rVV10 predicts that Sb₂S₂Se (R3̄m, no. 166) (-1.5% biaxial strain parallel to (0001)) (remark: doubtful) has a total energy per atom referenced to zero strain of 3.552 meV per atom.
GGA-PBEsol gives InGa₄P₃Sb₂ (R3m, no. 160) (-1.5% biaxial strain parallel to (0001)) a total energy per atom referenced to zero strain of 4.959 meV per atom and an average in-plane stress (σ_xx + σ_yy)/2 (tensile > 0) of -2.211 GPa.
MACE-MPA-0 (machine-learned potential) gives n = 3 Ruddlesden–Popper Sr₄Ti₃O₁₀ (+0.8% biaxial strain parallel to (110)) a total energy per atom referenced to zero strain of 1.498 meV per atom and an average in-plane stress (σ_xx + σ_yy)/2 (tensile > 0) of 2.276 GPa.
r2SCAN meta-GGA predicts that SrAgO₂ (C2/m, no. 12) (-1.2% axial strain in the [001] direction) has a total energy per atom referenced to zero strain of 0.621 meV per atom and an axial stress under uniaxial loading (tensile positive) of -1.079 GPa.
r2SCAN meta-GGA predicts that MgZnPb₂As₄ (I4̄, no. 82) (uniaxial strain ∥ [100]: +2.4%, transverse dimensions constant) has a total energy per atom referenced to zero strain of 3.406 meV per atom and an axial stress under uniaxial loading (tensile positive) of 1.620 GPa.
GGA-PBEsol gives ilmenite-type ZnSnO₃ (R3̄, no. 148) (+2.4% axial strain in the [0001] direction) a total energy per atom referenced to zero strain of 3.433 meV per atom and an axial stress under uniaxial loading (tensile positive) of 4.038 GPa.
r2SCAN meta-GGA predicts that BaYCuS₃ (Cmcm, no. 63) (+2.25% [001]/[010] shear strain) has a total energy per atom referenced to zero strain of 0.459 meV per atom and a σ_shear of 0.286 GPa.
DFT-LDA predicts that InAl4P4Sb (R3m) (+3% uniaxial strain along [11-20]) has a total energy per atom referenced to zero strain of 6.623 meV per atom and an axial stress under uniaxial loading (tensile positive) of 3.084 GPa.
GGA-PBEsol predicts that Ag₄S₃O₃ (P1, no. 1) (-2% biaxial strain parallel to (100)) has a total energy per atom referenced to zero strain of 3.116 meV per atom and an average in-plane stress (σ_xx + σ_yy)/2 (tensile > 0) of -1.499 GPa.
SOGGA predicts that CsKIn₂Pb₂ (P4mm, no. 99) (+3.38% [100]/[001] shear strain) has a total energy per atom referenced to zero strain of 0.717 meV per atom and a σ_shear of 0.182 GPa.
PET-MAD-S 1.6 (machine-learned potential) predicts that TiPtAl (P6₃/mmc, no. 194) (+2.4% axial strain in the [112̄0] direction) has a total energy per atom referenced to zero strain of 4.903 meV per atom and an axial stress under uniaxial loading (tensile positive) of 4.156 GPa.
r2SCAN meta-GGA predicts that CaPdF₆ (Fm3̄m, no. 225) (+1% biaxial strain parallel to (111)) has a total energy per atom referenced to zero strain of 0.460 meV per atom and an average in-plane stress (σ_xx + σ_yy)/2 (tensile > 0) of 0.416 GPa.